3C-silicon carbide, vanadium at the Si position, net spin 0 μB at charge +1 and 1 μB at charge 0 by DFT-r2SCAN (remark: such values missed their lab check) => emission width at 0 K (hole capture at charge 0) 0.39 eV
reaction Hf(NH2)Cp2Cl* → HfCp2(NH)Cl* + H* on Hf/N-terminated HfN(100) by harmonic transition-state theory on RPBE//rev-vdW-DF2 => log10 of the forward rate constant in s⁻¹ (200 °C) 0.1, log10 of the forward rate constant in s⁻¹ (300 °C) 2.3, log10 of the forward rate constant in s⁻¹ (400 °C) 3.9, log10 of the backward rate constant in s⁻¹ (300 °C, per site at unit coverages) -2.3
reaction Rh(acac)(cod)* → Rh(CH3C(O)CHC(CH2)O)(cod)* + H* on Rh(211) precovered with 7.9 NH per nm², 1.78 nm² cell, acac: acetylacetonate, cod: 1,5-cyclooctadiene by rev-vdW-DF2 => C-H distance in the transition state (breaking bond) 1.52 Å, magnitude of the transition state's imaginary frequency (rigid slab) 871 cm-1, net Bader charge on the adsorbate in the transition state -0.18 e, zero-point correction to the forward barrier -0.12 eV
CH3CH2CH3 adsorbed on Al/Cu-terminated η2-CuAl(001) (axes b < c < a) by detailed balance with unit sticking on optB88-vdW//rev-vdW-DF2 (remark: the same calculation in rev-vdW-DF2 missed its lab check on binding energies) => log10 of the desorption rate constant in s⁻¹ (200 °C) 11.3, log10 of the desorption rate constant in s⁻¹ (300 °C) 11.9, log10 of the desorption rate constant in s⁻¹ (400 °C) 12.2
HfZrO4 (HZO) (space group Pc, No. 7), Y at the Hf position, polar orthorhombic phase, Hf and Zr in alternate (001) planes, charge 0, spin 1/2, about C1 symmetry, nucleus: Y with 7 O at 2.15 to 2.43 Å, part of the defect, 4.66 Å from the atom with the most spin by DFT-HSE06 (remark: a lower, rearranged state exists; the defect's images may have set the spin's place) => net spin on the atom (in its Voronoi cell) 0.004 electrons, net p spin on the atom (in its PAW sphere) 0.005 electrons, net d spin on the atom (in its PAW sphere) 0.001 electrons, net f spin on the atom (in its PAW sphere) 0.002 electrons
Si self-diffusion along the Σ5 (310)[001] symmetric tilt grain boundary in diamond-cubic Si, charge 0 by DFT-r2SCAN (remark: not checked against measurements) => activation energy including any defect formation (along [001]) 3.38 eV, activation energy including any defect formation (along [1-30]) 3.30 eV
the aqueous cleavage of the Si-N bond of SiF3-NHSiF3 (a cluster model of silicon nitride) by acid hydrolysis with H3O⁺, 3 further explicit waters, etchant at 1 mol/L, associative path by ωB97M-V/SMD//B3LYP-D4 (remark: this method missed its lab check; probably too high, as the hydronium must stay beside the bond) => Gibbs energy of the reactant complex relative to the separated reactants (25 °C) 31.7 kJ/mol, Gibbs energy of the first transition state relative to the separated reactants (Si-O forms, 25 °C) 40.6 kJ/mol, Gibbs energy of the first intermediate relative to the separated reactants (adduct, 25 °C) 32.8 kJ/mol, Gibbs energy of the second intermediate relative to the separated reactants (adduct, 25 °C) 37.6 kJ/mol, Gibbs energy of the third transition state relative to the separated reactants (H transfer, 25 °C) 49.6 kJ/mol, Gibbs energy of the third intermediate relative to the separated reactants (adduct, 25 °C) 21.4 kJ/mol
Mo vacancy on Si-terminated C11b MoSi2(112), top atoms shifted to the lowest form found in the cut's own cell by DFT-r2SCAN (remark: not checked against measurements; its lowest form is Si vacancy plus Mo vacancy plus Si adatom; a lower path may exist; a lower form of the defect may exist; may depend on the cell's size; uses lower magnetic states in which it wasn't relaxed; this form of the face wouldn't be stable in equilibrium) => Vineyard attempt frequency (across [11-1]) 190 THz, magnitude of the saddle's imaginary frequency (across [11-1]) 1.9 THz
bixbyite indium oxide (space group Ia-3, No. 206), Mo at the In position neighboring Si at the In position, charge +2, spin 1, on the In site with 6 O at a mean 2.19 Å and the In site with 6 O at a mean 2.19 Å, about C1 symmetry, nucleus: In with 6 O at 2.15 to 2.37 Å, 3.3 Å from the atom with the most spin by PBEsol on HSE06 geometries => quadrupole coupling eQVzz/h of ¹¹⁵In 190 MHz, net spin on the atom (in its Voronoi cell) 0.022 electrons
Ru (space group P63/mmc), ordered alloy with Ta on 1 of 16 Ru sites, neutral Ru15Ta cell of symmetry P-6m2, in tension along [0001], other stresses relaxed by RPBE (remark: not checked against measurements; earlier instabilities weren't tested; the pure host has one before its peak) => ideal tensile strength (first peak of the true stress) 35.8 GPa, engineering tensile strain at the peak stress 11.2 %, change in the ideal tensile strength from the pure host's -10.1 %
dissociation of adsorbed MoF5 into adsorbed MoF4 and F on F-precovered Mo(110) (10.7 F atoms per nm²), 1.12 nm² cell by harmonic transition-state theory on rev-vdW-DF2 (remark: this method missed its lab check on clean surfaces' barriers; the layer has a lower arrangement that the search missed; the layer rearranges into a higher form than its reference, and a lower one may exist; may be too fast, as any rise to the separated fragments isn't counted) => log10 of the reaction probability per collision from the gas (300 °C, if the layer doesn't block it) 0.0
a-InGaZnO (In:Ga:Zn = 1:4:1), O atom (bonded to 1 In, 1 Ga and 1 Zn at 1.91 to 2.10 Å), defect-free, quenched sample 4 by LAK on r2SCAN geometries (remark: such values missed their lab check; a learned potential made the glass) => quadrupole coupling C_Q of ¹⁷O 4.70 MHz